Simulation summary

non-crystalline InGaZnO₄ formed by cooling at 3 kelvin per picosecond, O atom (neighbours Ga at 1.91 Å (which has 5 O), In at 2.07 Å (5 O), In at 2.12 Å (5 O); 2.42 Å from the defect) at an O vacancy (charge +2; the missing O was bonded to 3 In and 1 Zn; nearest metals In at 2.2 Å, In at 2.3 Å, In at 2.6 Å, Zn at 2.7 Å and Ga at 3.1 Å), 1 eV broadening, energy scale calibrated to ZnO's measured peak / r²SCAN with half a core hole (remark: such values missed their lab check; a learned potential made the glass) / E_onset (O K-edge, σ = 0.25 Mb) 531.29 eV / O K-edge absorption centroid position in the 528–548 eV window 538.60 eV / O K-edge XANES peak energy (peak 1 of 5) 532.5 eV / photon energy of O K-edge absorption peak 2 of 5 534.7 eV / energy position of peak 3 of 5 in the O K-edge absorption spectrum 536.5 eV / energy of the 4th of 5 peaks in the oxygen K-edge X-ray absorption spectrum 539.1 eV
amorphous Ga-Zn-O with Ga:Zn = 1:2, O atom (neighbours Ga at 1.81 Å (which has 4 O), Zn at 1.91 Å (4 O), Zn at 1.93 Å (4 O); 3.76 Å from the defect) at an O vacancy (charge 0; the missing O was bonded to 2 Ga and 1 Zn; nearest metals Ga at 1.6 Å, Ga at 1.6 Å, Zn at 2.9 Å, Zn at 3.4 Å and Zn at 3.4 Å), 1 eV broadening, energy scale calibrated to ZnO's measured peak / r²SCAN with half a core hole (remark: such values missed their lab check; a learned potential made the glass; includes a lasting rearrangement of the glass) / E_onset (O K-edge, σ = 0.25 Mb) 532.40 eV / O K-edge absorption centroid position in the 528–548 eV window 539.04 eV / O K-edge XANES peak energy (peak 1 of 2) 535.8 eV / photon energy of O K-edge absorption peak 2 of 2 547.1 eV
amorphous Ga-Zn oxide (Ga:Zn = 5:1), O atom (neighbours Ga at 1.84 Å (which has 4 O), Ga at 1.87 Å (4 O), Ga at 1.93 Å (5 O)), defect-free, quenched sample 2, 1 eV broadening, energy scale calibrated to ZnO's measured peak / LAK with a full core hole on r²SCAN geometries (remark: such values missed their lab check; a learned potential made the glass) / E_onset (O K-edge, σ = 0.25 Mb) 532.73 eV / O K-edge absorption centroid position in the 528–548 eV window 539.07 eV / O K-edge XANES peak energy (peak 1 of 3) 535.2 eV / photon energy of O K-edge absorption peak 2 of 3 540.8 eV / energy position of peak 3 of 3 in the O K-edge absorption spectrum 544.3 eV
amorphous Ga-Zn-O with Ga:Zn = 1:5, O atom (neighbours Zn at 1.84 Å (which has 4 O), Zn at 1.98 Å (4 O), Zn at 1.99 Å (4 O), Zn at 2.09 Å (4 O)), defect-free, quenched sample 5, 1 eV broadening, energy scale calibrated to ZnO's measured peak / LAK with a full core hole on r²SCAN geometries (remark: such values missed their lab check; a learned potential made the glass) / E_onset (O K-edge, σ = 0.25 Mb) 531.91 eV / O K-edge absorption centroid position in the 528–548 eV window 538.57 eV / O K-edge XANES peak energy (peak 1 of 3) 535.5 eV / photon energy of O K-edge absorption peak 2 of 3 539.2 eV / energy position of peak 3 of 3 in the O K-edge absorption spectrum 545.3 eV
amorphous In-Zn-O with In:Zn = 5:1, O atom (neighbours Zn at 2.00 Å (which has 4 O), In at 2.03 Å (5 O), In at 2.23 Å (6 O), In at 2.39 Å (6 O); 2.11 Å from the defect) at an O vacancy (charge +2; the missing O was bonded to 4 In; nearest metals In at 1.8 Å, In at 2.4 Å, In at 2.9 Å, In at 3.0 Å and Zn at 3.2 Å), 1 eV broadening, energy scale calibrated to ZnO's measured peak / r²SCAN with half a core hole (remark: such values missed their lab check; a learned potential made the glass) / E_onset (O K-edge, σ = 0.25 Mb) 531.26 eV / O K-edge absorption centroid position in the 528–548 eV window 538.25 eV / O K-edge XANES peak energy (peak 1 of 4) 533.4 eV / photon energy of O K-edge absorption peak 2 of 4 537.5 eV / energy position of peak 3 of 4 in the O K-edge absorption spectrum 539.9 eV / energy of the 4th of 4 peaks in the oxygen K-edge X-ray absorption spectrum 545.5 eV
non-crystalline In–Ga–Zn oxide with [In]:[Ga]:[Zn] = 2:3:1, O atom (neighbours In at 2.10 Å (which has 5 O), In at 2.13 Å (5 O), In at 2.22 Å (6 O), In at 2.31 Å (6 O)), defect-free, quenched sample 2, 1 eV broadening, energy scale calibrated to ZnO's measured peak / r²SCAN with half a core hole (remark: such values missed their lab check; a learned potential made the glass) / E_onset (O K-edge, σ = 0.25 Mb) 531.78 eV / O K-edge absorption centroid position in the 528–548 eV window 538.40 eV / O K-edge XANES peak energy (peak 1 of 4) 533.2 eV / photon energy of O K-edge absorption peak 2 of 4 537.3 eV / energy position of peak 3 of 4 in the O K-edge absorption spectrum 538.9 eV / energy of the 4th of 4 peaks in the oxygen K-edge X-ray absorption spectrum 544.5 eV
amorphous Ga-Zn oxide (Ga:Zn = 1:1), O atom (neighbours Ga at 1.81 Å (which has 4 O), Ga at 1.92 Å (5 O), Zn at 1.94 Å (4 O)), defect-free, quenched sample 3, 1 eV broadening, energy scale calibrated to ZnO's measured peak / r²SCAN with a full core hole (remark: such values missed their lab check; a learned potential made the glass) / E_onset (O K-edge, σ = 0.25 Mb) 532.32 eV / O K-edge absorption centroid position in the 528–548 eV window 538.76 eV / O K-edge XANES peak energy (peak 1 of 3) 534.9 eV / photon energy of O K-edge absorption peak 2 of 3 536.7 eV / energy position of peak 3 of 3 in the O K-edge absorption spectrum 539.1 eV
non-crystalline In–Ga–Zn oxide with [In]:[Ga]:[Zn] = 2:1:3, O atom (neighbours Zn at 1.88 Å (which has 3 O), In at 2.07 Å (5 O), In at 2.15 Å (5 O), Zn at 2.22 Å (5 O)), defect-free, quenched sample 3, 1 eV broadening, energy scale calibrated to ZnO's measured peak / LAK with a full core hole on r²SCAN geometries (remark: such values missed their lab check; a learned potential made the glass) / E_onset (O K-edge, σ = 0.25 Mb) 531.79 eV / O K-edge absorption centroid position in the 528–548 eV window 538.55 eV / O K-edge XANES peak energy (peak 1 of 2) 533.4 eV / photon energy of O K-edge absorption peak 2 of 2 542.8 eV